ωB97X-D3(BJ) run on gaseous SCl⁺, triplet, cation of: sulfur monochloride finished: R_S–Cl = 1.867 Å